DFT results

PdAc2RaO5 (space group P4/mbm) by r²SCAN => energy above the convex hull 0.0 meV/atom, atomization energy per atom 5.79 eV atom⁻¹, D_calc 9.35 g/cm3, formation energy with SOC -2.810 eV atom⁻¹
NbTa4Ti (space group P-3m1) by r²SCAN => logarithmic volume derivative of the magnetic moment 14.3, bulk modulus −V(∂P/∂V) 174 GPa
Na2MgS2 (space group Ibam) by r²SCAN => occupation n_3p per S atom 5.4, VBM-referenced center of mass of the occupied S 3p partial DOS -1.06 eV
MnKCs2F6 (space group I4/mmm) by r2SCAN+U => VBM offset between the two spin channels 2.10 eV, opposite-spin conduction band edge above the CBM 2.06 eV